DFT results

| formula | system | functional | remark | log10(k$_f$/s⁻¹) with zero-point energy correction at 125 °C | log10(k$_f$/s⁻¹) with zero-point energy correction at 400 °C |
|---|---|---|---|---|---|
| threefold-coordinated Si atom (O_3≡Si•) near the interface of SiO$_2$ on polar 4H-SiC faces | 4.6 Å into the amorphous SiO2 from interface 1, the Si face, (0001), of 4H-SiC against SiO2, total charge 0, reaction: Si-H + H2S → Si-SH + H2 | r²SCAN + transition-state theory with a kT/h prefactor | one path at one site in one model; an end point may not be fully relaxed; not checked against measurements | -10.9 | -0.9 |